Compound	Symmetry	Case	Theory	Seebeck coefficient with 10¹⁹ electrons per cm³ at 900 K, with scattering in proportion to the density of states [μV/K]	Seebeck coefficient with 10¹⁹ holes per cm³ at 900 K, with scattering in proportion to the density of states [μV/K]
orthorhombic TlBiS₄	Pcca	temperature: 900, bands: hse06, doping: 19	Boltzmann transport with scattering in proportion to the density of states (r2SCAN's bands fitted to HSE06's, with spin-orbit coupling)	-165	192
tetragonal Cu₂MoO₄	I4̄	temperature: 900, bands: hse06, doping: 19	Boltzmann transport with scattering in proportion to the density of states (r2SCAN's bands fitted to HSE06's, with spin-orbit coupling)	-499	590
trigonal Cu₂ZnTiTe₄	P3₁	temperature: 900, doping: 19	scattering in proportion to the density of states in r2SCAN with spin-orbit coupling	-519	411
Au3InO6	C2/m	temperature: 900, bands: hse06, doping: 19	Boltzmann transport with scattering in proportion to the density of states (r2SCAN's bands fitted to HSE06's, with spin-orbit coupling)	-484	538
rhombohedral Ca₇Sn₂Bi₂	R3̄m	temperature: 900, bands: hse06, doping: 19	Boltzmann transport with scattering in proportion to the density of states (r2SCAN's bands fitted to HSE06's, with spin-orbit coupling)	-431	411
monoclinic In₃S₂	C2/m	temperature: 900, bands: hse06, doping: 19	Boltzmann transport with scattering in proportion to the density of states (r2SCAN's bands fitted to HSE06's, with spin-orbit coupling)	-340	338
orthorhombic K₂BiVO₆	Pnma	temperature: 900, bands: hse06, doping: 19	Boltzmann transport with scattering in proportion to the density of states (r2SCAN's bands fitted to HSE06's, with spin-orbit coupling)	-537	703
tetragonal CdZnAs₄	P4₁	temperature: 900, bands: hse06, doping: 19	Boltzmann transport with scattering in proportion to the density of states (r2SCAN's bands fitted to HSE06's, with spin-orbit coupling)	-324	418
rhombohedral ScSiTe₃	R3̄	temperature: 900, bands: hse06, doping: 19	Boltzmann transport with scattering in proportion to the density of states (r2SCAN's bands fitted to HSE06's, with spin-orbit coupling)	-473	349
cubic KBaSb	F4̄3m	temperature: 900, bands: hse06, doping: 19	Boltzmann transport with scattering in proportion to the density of states (r2SCAN's bands fitted to HSE06's, without spin-orbit coupling)	-291	646